Simulation summary

Compound  Symmetry  System  Functional  Remark  ΔHf [eV per atom]  observed
α-SnS  Pnma  -  LAK  doubtful: it includes the strain energy of another functional's geometry  -0.50  formation enthalpy = -100 kJ/mol (298 K)
γ-Ge3N4  -  -  MACE-MPA-0 (machine-learned potential)  -  0.02  Ge3N4 (phase not stated): formation enthalpy = -0.0935 eV/atom (298 K)
BaSrHfZrO6  Pmmm  -  DFT (r2SCAN)  doubtful: it includes the strain energy of another functional's geometry  -3.66  -
TiPtSeS2Te  -  free-standing 2D crystal  PET-MAD-S 1.6 (machine-learned potential)  -  -0.83  -
2H-SiC  -  -  DFT (PBEsol)  doubtful: it includes the strain energy of another functional's geometry  -0.27  SiC (cubic, beta, F-43m): formation enthalpy = -65.3 kJ/mol (298.15 K)
LaMn2Si2  I4/mmm  -  DFT (PBEsol)  -  -0.57  -
B2 CsCl  -  -  PBE+D4  doubtful: it includes the strain energy of another functional's geometry  -2.05  formation enthalpy = -443.04 kJ/mol (298 K)
Zr4Ni3PdSn4  P-43m  -  DFT (PBE)  -  -0.71  -